Computed values

hybrid DFT (HSE06) gives the Nb–La complex (Nb$_{\mathrm{Hf}}$–La$_{\mathrm{Hf}}$) in monoclinic HfO$_2$ (charge +1, spin 1/2, about C1 symmetry, nucleus: O with 2 Hf at 2.04 to 2.09 Å, 1 O at 2.09 Å and 1 La at 2.35 Å, 2.09 Å from the atom with the most spin) a ¹⁷O A-tensor eigenvalue of smallest magnitude of 19.3 MHz, a ¹⁷O principal hyperfine coupling constant (middle by magnitude) of 20.7 MHz, a ¹⁷O HFC principal value A$_{ii}$ (greatest in magnitude) of -214 MHz and a core contribution to the ¹⁷O Fermi contact term of 66.9 MHz.
optB86b-vdW on r2SCAN geometries gives Ti diffusing by the vacancy mechanism in WC (P$\bar{6}$m2) (on W's site, paired with a vacancy of W) (remark: not checked against measurements; activation energies built on it missed their lab check) an activation energy for migration within the (001) plane of 3.80 eV, an upper bound on the migration barrier for three-dimensional diffusion of 4.14 eV and a highest saddle-point energy for solute jumps, relative to the most stable solute–vacancy pair of 2.24 eV.
RPBE predicts that diffusion of the interstitial H in bulk WC-type TaN (remark: not checked against measurements) has a migration barrier E$_m$ of 1.89 eV.
r2SCAN on HSE06 geometries gives In on Sn's site next to Sb on Sn's site in rutile SnO2 (P42/mnm) (charge +1, spin 1/2, about Cs symmetry, nucleus: Sn with 6 O at 2.01 to 2.17 Å, 2.17 Å from the atom with the most spin) an atomic spin population (Voronoi partitioning) of -0.007 electrons.